First-principles data

1. a-InGaZnO4 obtained at a quenching rate of 3 K ps⁻¹, O atom (neighbours Ga at 1.77 Å (which has 4 O), Zn at 1.94 Å (4 O), In at 2.15 Å (5 O); 1.8 Å from the defect) at an O vacancy (charge +2; the missing O was bonded to 1 In, 1 Ga and 1 Zn; nearest metals Ga at 2.2 Å, In at 2.3 Å, Zn at 2.3 Å, Zn at 2.7 Å and Zn at 3.2 Å): r2SCAN (remark: such values missed their lab check; a learned potential made the glass) ¹⁷O quadrupole coupling C_Q (eQV_zz/h) 4.15 MHz, quadrupole asymmetry parameter η 0.76